Simulation summary

Sb₂O₃ (space group P3̄m1) | PBEsol | lowest optical phonon at the zone centre (negative if imaginary): -145.4 cm⁻¹
In₄NPAs₂ (space group Cm) | PBEsol | lowest optical phonon at the zone centre (negative if imaginary): 30.86 cm⁻¹
FeSe, 2D sheet, strained +1% along both in-plane axes | PET-OMAD-S (machine-learned potential) | lowest optical phonon at the zone centre (negative if imaginary): 139.3 cm⁻¹
AlCu (space group Pmmn), (010) in-plane biaxial strain of +1.2% | r2SCAN | lowest optical phonon at the zone centre (negative if imaginary): 117.3 cm⁻¹